Computed values

When a surface Ru atom (bonded to O and 9 Ru, and to O of the adsorbate; 1.1 Å below the adsorbate-free surface's top heavy atom) beside intact adsorbed Si(nPr)(OMe)3 on Ru(0001), with a quarter layer of O in hcp hollows (2×2) (coverage 0.57 per nm²) is calculated with r2SCAN+rVV10, the length of the Ru–O bond is 2.04 Å, the minimum Ru–Ru bond length is 2.56 Å, the largest bonded Ru–Ru distance is 2.91 Å and the d(Ru–O_ads) is 2.33 Å.